Simulation summary

Task: estimate the r2SCAN result for cleavage along the (110) plane of In in I4/mmm, tetragonal (body-centred tetragonal structure) (remark: this method missed its lab check; in r2SCAN the structure is unstable, or nearly so, even before it's strained; leaves out plastic flow and lattice trapping).
Answer: mode I critical stress intensity factor from the Griffith criterion, minimized over crack-front directions 0.116 MPa m^0.5 and maximum Griffith mode-I fracture toughness over crack-front directions 0.173 MPa m^0.5

Q: What does PBEsol give for cleavage along the (100) plane of Fe in Im-3m, cubic (remark: this method missed its lab check; leaves out plastic flow and lattice trapping)?
A: The mode I critical stress intensity factor from the Griffith criterion, minimized over crack-front directions is 1.33 MPa m^0.5 and the maximum Griffith mode-I fracture toughness over crack-front directions is 1.36 MPa m^0.5.

Q: What does r2SCAN give for cleavage on the (10-11) plane of SiC in P63mc (4H polytype) (remark: this method missed its lab check; may depend on the slab's thickness; leaves out plastic flow and lattice trapping)?
A: The mode I critical stress intensity factor from the Griffith criterion, minimized over crack-front directions is 1.79 MPa m^0.5 and the maximum Griffith mode-I fracture toughness over crack-front directions is 1.81 MPa m^0.5.

Task: estimate the r2SCAN result for cleavage along the (0001) plane of Be in P6_3/mmc, hexagonal (remark: this method missed its lab check; leaves out plastic flow and lattice trapping).
Answer: K_Ic (Griffith) 1.17 MPa m^0.5

Q: What does r2SCAN give for cleavage along the (111) plane of Mo in Im-3m, cubic (remark: this method missed its lab check; leaves out plastic flow and lattice trapping)?
A: The mode I critical stress intensity factor from the Griffith criterion, minimized over crack-front directions is 1.48 MPa m^0.5 and the maximum Griffith mode-I fracture toughness over crack-front directions is 1.49 MPa m^0.5.

Q: What does r2SCAN give for cleavage along the (310) plane of Cu in Fm-3m, cubic (remark: this method missed its lab check; leaves out plastic flow and lattice trapping)?
A: The mode I critical stress intensity factor from the Griffith criterion, minimized over crack-front directions is 0.77 MPa m^0.5 and the maximum Griffith mode-I fracture toughness over crack-front directions is 0.82 MPa m^0.5.

Q: What does r2SCAN give for cleavage along the (110) plane of Al in Fm-3m, cubic (remark: this method missed its lab check; leaves out plastic flow and lattice trapping)?
A: The mode I critical stress intensity factor from the Griffith criterion, minimized over crack-front directions is 0.53 MPa m^0.5 and the maximum Griffith mode-I fracture toughness over crack-front directions is 0.54 MPa m^0.5.

Task: estimate the r2SCAN result for cleavage on the (10-10) plane of Al2O3 in R-3c (corundum-type structure) (remark: this method missed its lab check; may depend on the slab's thickness; leaves out plastic flow and lattice trapping).
Answer: mode I critical stress intensity factor from the Griffith criterion, minimized over crack-front directions 1.47 MPa m^0.5 and maximum Griffith mode-I fracture toughness over crack-front directions 1.49 MPa m^0.5

Q: What does r2SCAN give for cleavage along the (311) plane of Si in Fd-3m, cubic (remark: this method missed its lab check; leaves out plastic flow and lattice trapping)?
A: The mode I critical stress intensity factor from the Griffith criterion, minimized over crack-front directions is 0.72 MPa m^0.5 and the maximum Griffith mode-I fracture toughness over crack-front directions is 0.73 MPa m^0.5.

Q: What does r2SCAN give for cleavage along the (111) plane of MoSi2 in I4/mmm, tetragonal (C11b structure) (remark: this method missed its lab check; leaves out plastic flow and lattice trapping)?
A: The mode I critical stress intensity factor from the Griffith criterion, minimized over crack-front directions is 1.46 MPa m^0.5 and the maximum Griffith mode-I fracture toughness over crack-front directions is 1.54 MPa m^0.5.

Q: What does r2SCAN give for cleavage on the (010) plane of TiSi2 in Fddd (C54 structure, axes b < a < c) (remark: this method missed its lab check; leaves out plastic flow and lattice trapping)?
A: The mode I critical stress intensity factor from the Griffith criterion, minimized over crack-front directions is 1.15 MPa m^0.5 and the maximum Griffith mode-I fracture toughness over crack-front directions is 1.17 MPa m^0.5.

Task: estimate the r2SCAN result for cleavage along the (100) plane of NiAl in Pm-3m, cubic (remark: this method missed its lab check; r2SCAN probably overstates the clean faces' magnetism; leaves out plastic flow and lattice trapping).
Answer: mode I critical stress intensity factor from the Griffith criterion, minimized over crack-front directions 1.03 MPa m^0.5 and maximum Griffith mode-I fracture toughness over crack-front directions 1.08 MPa m^0.5

Q: What does r2SCAN give for cleavage on the (100) plane of PtAl2 in Fm-3m (fluorite-type structure) (remark: this method missed its lab check; leaves out plastic flow and lattice trapping)?
A: The mode I critical stress intensity factor from the Griffith criterion, minimized over crack-front directions is 0.68 MPa m^0.5 and the maximum Griffith mode-I fracture toughness over crack-front directions is 0.69 MPa m^0.5.

Q: What does r2SCAN give for cleavage on the (100) plane of TaAl3 in I4/mmm (D022 structure) (remark: this method missed its lab check; leaves out plastic flow and lattice trapping)?
A: The mode I critical stress intensity factor from the Griffith criterion, minimized over crack-front directions is 1.08 MPa m^0.5 and the maximum Griffith mode-I fracture toughness over crack-front directions is 1.09 MPa m^0.5.

Task: estimate the r2SCAN result for cleavage along the (111) plane of ZrC in Fm-3m, cubic (remark: this method missed its lab check; may depend on the slab's thickness; r2SCAN probably overstates the clean faces' magnetism; leaves out plastic flow and lattice trapping).
Answer: K_Ic (Griffith) 1.56 MPa m^0.5

Task: estimate the r2SCAN result for cleavage along the (111) plane of C in Fd-3m, cubic (remark: this method missed its lab check; leaves out plastic flow and lattice trapping).
Answer: K_Ic (Griffith) 3.01 MPa m^0.5